DFT results

Si2Cl6 adsorbed on Si-terminated PtSi(011) (b < a < c) precovered with 15.8 Si nm⁻² (1.58 nm² cell) was studied in optB88-vdW//rev-vdW-DF2 (remark: the same calculation in rev-vdW-DF2 missed its lab check on clean surfaces; the search may have missed a lower arrangement of the layer), where its adsorption energy ΔE_ads (exothermic negative) equals -0.76 eV and its adsorption energy relative to that on the clean surface (positive = destabilized) equals -0.09 eV.

Within RPBE-D3//r2SCAN+rVV10, O3 adsorbed on bare NiO(100) (coverage 0.73 per nm², intact) (remark: not checked against measurements; the gap nearly closes, so it's sensitive to the cell and method; no Hubbard U) is found to have an adsorbate binding energy E_b (more negative = stronger binding) of -1.82 eV.

CO* on Al/Rh-terminated RhAl(110) precovered with 5.9 Al(CH3)/nm² (1.01 nm² cell) was studied in optB88-vdW//rev-vdW-DF2 (remark: the same calculation in rev-vdW-DF2 missed its lab check on clean surfaces; the layer rearranges into a higher form than its reference, and a lower one may exist), where its adsorption energy ΔE_ads (exothermic negative) equals -0.93 eV and its adsorption energy relative to that on the clean surface (positive = destabilized) equals 0.88 eV.

O3/TiO2-terminated tetragonal SrTiO3(001) (clean) (coverage 0.83 per nm², intact) was studied in r2SCAN+rVV10 (remark: the gap nearly closes, so it's sensitive to the cell and method; the real surface's reconstruction is left out), where its adsorbate binding energy E_b (more negative = stronger binding) equals -1.20 eV.

Within optB88-vdW//rev-vdW-DF2, Al(CH3)3* on CH3-precovered Ru(10-15), 7.4 CH3 nm⁻² (1.35 nm² cell) (remark: the same calculation in rev-vdW-DF2 missed its lab check on clean surfaces; a bond is so stretched that an adsorbate may be little more than its pieces; the layer rearranges into a higher form than its reference, and a lower one may exist; an adsorbed state may be short-lived) is found to have an adsorption energy ΔE_ads (exothermic negative) of -0.97 eV.

H2O2 adsorbed on bare Ni(111) (coverage 1.20 per nm², intact) was studied in r2SCAN+rVV10 (remark: this method missed its lab check; at best metastable, as a reacted form is lower in r2SCAN+rVV10), where its adsorbate binding energy E_b (more negative = stronger binding) equals -0.72 eV.

Within RPBE//rev-vdW-DF2, N2O adsorbed on the (110) face of molybdenum with an existing adlayer of 2.3 acac/nm² (1.75 nm² cell, acac: acetylacetonate) (remark: the same calculation in rev-vdW-DF2 missed its lab check on clean surfaces; the layer rearranges into a higher form than its reference, and a lower one may exist; an adsorbed state may be short-lived; it may split as it lands; the layer has a lower arrangement that the search missed) is found to have an adsorption energy ΔE_ads (exothermic negative) of -1.52 eV.

MoO2Cl2 on GaN(0001) whose topmost Ga atoms carry H at 75% occupancy (coverage 0.95 per nm², intact) was studied in rev-vdW-DF2//r2SCAN+rVV10 (remark: not checked against measurements; the slab has an unscreened polarization field; at best metastable, as a reacted form is lower in r2SCAN+rVV10; a bond of the surface opens), where its adsorbate binding energy E_b (more negative = stronger binding) equals -1.47 eV.

Within RPBE//rev-vdW-DF2, the O2 adsorbate on Ir(211) precovered with ethylcyclopentadienyl at an areal density of 1.6 nm⁻² (1.82 nm² cell) (remark: the same calculation in rev-vdW-DF2 missed its lab check on clean surfaces; an adsorbed state may be short-lived; only a state on top of the layer, and a chemisorbed one may have been missed; it may split as it lands) is found to have an adsorption energy ΔE_ads (exothermic negative) of -0.02 eV.

SiH2I2 adsorbed on Si-terminated NbSi2(10-12) precovered with 6.5 Br per nm² (1.53 nm² cell) was studied in RPBE//rev-vdW-DF2 (remark: the same calculation in rev-vdW-DF2 missed its lab check on clean surfaces; the surface itself rearranges), where its adsorption energy ΔE_ads (exothermic negative) equals 0.29 eV.

Co(acac)3 adsorbed on Si-terminated CoSi2(111) precovered with 4.0 Si per nm² (1.49 nm² cell, acac: acetylacetonate) was studied in rev-vdW-DF2 (remark: this method missed its lab check on clean surfaces), where its adsorption energy ΔE_ads (exothermic negative) equals -1.24 eV and its adsorption energy relative to that on the clean surface (positive = destabilized) equals -0.31 eV.

Within vdW-DF2, InMe3 adsorbed on TiN(111), with a full layer of F in the places of the next N (coverage 1.08 per nm², intact) (remark: not checked against measurements; an idealized termination) is found to have an adsorbate binding energy E_b (more negative = stronger binding) of -0.49 eV.

O3 adsorbed on a bare IrO2(110) slab (coverage 0.83 per nm², intact) was studied in rev-vdW-DF2 (remark: the same calculation in r2SCAN+rVV10 missed its lab check; the thin slab distorts), where its adsorbate binding energy E_b (more negative = stronger binding) equals -3.58 eV.

MoF6 adsorbed on Si-terminated Mo3Si(110) precovered with 3.0 N(CH3)2 per nm² (1.35 nm² cell) was studied in rev-vdW-DF2 (remark: this method missed its lab check on clean surfaces; the layer rearranges into a higher form than its reference, and a lower one may exist), where its adsorption energy ΔE_ads (exothermic negative) equals -1.86 eV and its adsorption energy relative to that on the clean surface (positive = destabilized) equals 0.11 eV.

MeCpH adsorbed on Al-terminated D023-ZrAl3(110) (MeCpH: 1-methylcyclopentadiene) was studied in RPBE//rev-vdW-DF2 (remark: the same calculation in rev-vdW-DF2 missed its lab check), where its adsorption energy ΔE_ads (exothermic negative) equals -0.18 eV and its energy of formation from CH4(g) and H2(g) equals 6.95 eV.

Within optB88-vdW//rev-vdW-DF2, a SiHI3 surface species on C54-TiSi2(131) with Si and Ti in the outermost layer (axis lengths a < b < c) (remark: the same calculation in rev-vdW-DF2 missed its lab check; some starts fell apart, so it may be short-lived) is found to have an adsorption energy ΔE_ads (exothermic negative) of -2.98 eV.

WF6 on the fully Ge–H terminated Ge(110) surface (coverage 0.74 per nm², intact) was studied in RPBE-D3//r2SCAN+rVV10 (remark: not checked against measurements; the gap nearly closes, so it's sensitive to the cell and method), where its adsorbate binding energy E_b (more negative = stronger binding) equals -0.28 eV.

Within RPBE-D3//r2SCAN+rVV10, acetic acid adsorbed on bare 4H-SiC(11-20) (coverage 0.93 per nm², intact) (remark: the same calculation in r2SCAN+rVV10 missed its lab check; at best metastable, as a reacted form is lower in r2SCAN+rVV10) is found to have an adsorbate binding energy E_b (more negative = stronger binding) of -1.85 eV.

Si2H6 adsorbed on Ni/Si-terminated NiSi(111) precovered with 1.7 CH2CHCH2 per nm² (1.16 nm² cell) was studied in RPBE//rev-vdW-DF2 (remark: the same calculation in rev-vdW-DF2 missed its lab check on clean surfaces; an adsorbed state may be short-lived; it may split as it lands), where its adsorption energy ΔE_ads (exothermic negative) equals 0.25 eV.

SiF4* on bixbyite In2O3(111) fluorinated with 3.4 bridging F per nm² (coverage 0.56 per nm², intact) was studied in rev-vdW-DF2//r2SCAN+rVV10 (remark: not checked against measurements; a bond of the surface opens), where its adsorbate binding energy E_b (more negative = stronger binding) equals -0.57 eV.

Within r2SCAN+rVV10, PH3 adsorbate on a bare m-WO3(001) slab (coverage 0.92 per nm², intact) (remark: not checked against measurements) is found to have an adsorbate binding energy E_b (more negative = stronger binding) of -0.90 eV.

Within RPBE-D3//r2SCAN+rVV10, NH2 on fluorinated anatase TiO2(001) with on-top F at 4.7 nm⁻² (coverage 0.78 per nm², intact) (remark: not checked against measurements; the real surface's reconstruction is left out) is found to have an adsorbate binding energy E_b (more negative = stronger binding) of -0.78 eV.

AlH(CH3)2 adsorbed on Al-terminated θ-CuAl2(001) precovered with 2.2 Me-amd per nm² (1.83 nm² cell, Me-amd: N,N'-dimethylacetamidinate) was studied in RPBE//rev-vdW-DF2 (remark: the same calculation in rev-vdW-DF2 missed its lab check on clean surfaces; the layer has a lower arrangement that the search missed), where its adsorption energy ΔE_ads (exothermic negative) equals -0.81 eV.

Within r2SCAN+rVV10, OH adsorbed on hydroxylated wurtzite ZnO(0001), with 5.6 bridging OH per nm² (coverage 0.92 per nm², intact) (remark: not checked against measurements; the program warned about an electronic state; a self-trapped state could be lower; the gap nearly closes, so it's sensitive to the cell and method; the slab has an unscreened polarization field; a bond of the surface opens) is found to have an adsorbate binding energy E_b (more negative = stronger binding) of -1.76 eV.

Within optB88-vdW//rev-vdW-DF2, CH2CO/Rh(100) (remark: the same calculation in rev-vdW-DF2 missed its lab check) is found to have an adsorption energy ΔE_ads (exothermic negative) of -2.20 eV and a formation energy taking CH4(g), H2O(g) and H2(g) as reference states of 1.58 eV.

hexafluoroacetylacetone (enol) adsorbed on fluorinated monoclinic ZrO2(-111), with 18.0 F per nm² (coverage 0.75 per nm², intact) was studied in r2SCAN+rVV10 in VASP (remark: not checked against measurements; the surface is metastable, as it has a lower form; a bond of the surface opens), where its adsorbate binding energy E_b (more negative = stronger binding) equals -1.11 eV.

Within r2SCAN+rVV10, ClF3 on non-crystalline HfO2 with 6.7 F per nm² (coverage 0.84 per nm², intact) (remark: not checked against measurements; partly dissociated, with a bond stretched by over 18%; one small patch, and a learned potential made the glass; the surface is metastable, as it has a lower form; at best metastable, as a reacted form is lower in r2SCAN+rVV10) is found to have an adsorbate binding energy E_b (more negative = stronger binding) of -1.20 eV.

Within RPBE-D3//r2SCAN+rVV10, EtOH adsorbed on chlorinated α-Al2O3(0001), with 5.1 terminal Cl and 5.1 bridging OH per nm² (coverage 0.73 per nm², intact) (remark: not checked against measurements) is found to have an adsorbate binding energy E_b (more negative = stronger binding) of -0.86 eV.

ScBr3 on Al/Sc-terminated Al3Sc(111) with 10.3 preadsorbed Sc atoms per nm² (1.16 nm² cell) was studied in r2SCAN+rVV10//rev-vdW-DF2 (remark: the same calculation in rev-vdW-DF2 missed its lab check on clean surfaces; may include the slab's own magnetism; an adsorbed state may be short-lived; it may split as it lands), where its adsorption energy ΔE_ads (exothermic negative) equals -4.50 eV and its adsorption energy relative to that on the clean surface (positive = destabilized) equals -1.14 eV.

Within optB88-vdW//rev-vdW-DF2, SiF3CH3 adsorbed on Si-terminated HfSi(210) (axes b < c < a) (remark: the same calculation in rev-vdW-DF2 missed its lab check) is found to have an adsorption energy ΔE_ads (exothermic negative) of -0.66 eV and a formation energy referenced to gas-phase CH4, SiH4, HF and H2 of -4.68 eV.

Within RPBE//rev-vdW-DF2, SiHCl3 adsorbed on Si-terminated TaSi2(10-12) precovered with 7.9 CH3O per nm² (1.53 nm² cell) (remark: the same calculation in rev-vdW-DF2 missed its lab check on clean surfaces; the surface itself rearranges; the layer rearranges into a lower form than its reference; an adsorbed state may be short-lived; the layer has a lower arrangement that the search missed; the search may have missed a lower arrangement of the layer; may include a further rebuilding of the surface) is found to have an adsorption energy ΔE_ads (exothermic negative) of 0.23 eV.

Within rev-vdW-DF2//r2SCAN+rVV10, Sn(NMe2)4 adsorbed on hydroxylated β-Ga2O3(010), with 5.8 terminal OH and 5.8 bridging OH per nm² (coverage 0.73 per nm², intact) (remark: not checked against measurements) is found to have an adsorbate binding energy E_b (more negative = stronger binding) of -1.24 eV.